Calculated properties

[HSE06] Ba₄La₂Ti₃Nb₂O₁₈ in #166: E_form = -3.21 eV/atom
[r²SCAN] cesium zirconium gallium antimonide CsZr₄Ga₂Sb₂ in #65: E_form = -0.78 eV/atom
[r2SCAN+rVV10] Rb₂AgVTe₂Se₂ in #43: E_form = -0.84 eV/atom
[PBEsol] scandium hafnium tungsten nitride Sc₄Hf₃WN₈ in #166: E_form = -1.85 eV/atom
[HSE06] Bi3TaO7 in C2221: E_form = -1.72 eV/atom
[r²SCAN] Ta₄InGaSnC₂ in #156: E_form = -0.43 eV/atom
[r²SCAN] scandium zirconium nitride ScZr₅N₆ in #12: E_form = -2.00 eV/atom
[r²SCAN] magnesium platinum boride Mg₃Pt₅B in #26: E_form = -0.72 eV/atom
[LDA] ZrRhIr2Au2 in C2/m: E_form = -0.45 eV/atom
[r²SCAN] aluminum molybdenum nitride Al₃Mo₈N₁₆ in #166: E_form = -0.69 eV/atom
[r²SCAN] actinium manganese silicide Ac₃MnSi₅ in #189: E_form = -0.61 eV/atom
[r2SCAN+rVV10] RhTe (rhodium monotelluride) in #194, spin polarization neglected: E_form = -0.35 eV/atom
[r2SCAN+D4] SbAsOSeS in P21: E_form = -0.56 eV/atom
[r2SCAN+U] Li₂Ni₃FeSc₂O₈ in #5: E_form = -2.29 eV/atom
[r2SCAN+rVV10] Mg2SbCl in I-42d: E_form = -0.92 eV/atom
[r²SCAN] calcium iron hafnium nitride Ca₇FeHf₆N₁₄ in #2: E_form = -1.59 eV/atom